First-principles data

r2SCAN gives zinc-blende Sn0.5Si0.5 a net moment of 0.00 μB/atom.

r2SCAN predicts that CaRh6As4 (space group P-6m2) has a net moment of 0.00 μB/atom.

r2SCAN gives Te5O4F22 (space group #88) a net moment of 0.00 μB/atom.

r2SCAN predicts that ZnCN2 (space group #166) has a net moment of 0.00 μB/atom.